{"formula": "shorted capacitor of wurtzite Al0.67Sc0.33N (0001) on Pt(111) and under Hf-ended HfN(111)", "case": "8 cation planes thick, ordered alloy with zigzag chains of the rarer cation, fcc Pt and rock-salt HfN strained to fit the film, abrupt single-domain model, polarized toward the top interface, at the interface that the polarization points toward", "xc": "r2SCAN+rVV10", "remark": "not checked against measurements", "surface density of contacts between the film's N and the electrode's Hf [per nm²]": 10.9, "minimum N(film)–Hf(electrode) interatomic distance d_min [angstrom]": 2.70, "average contact length d_avg from nitrogen in the film to hafnium in the electrode [angstrom]": 2.74, "surface density of contacts between the film's Al and the electrode's Hf [per nm²]": 21.7, "minimum Al(film)–Hf(electrode) interatomic distance d_min [angstrom]": 2.89, "average contact length d_avg from aluminum in the film to hafnium in the electrode [angstrom]": 2.90}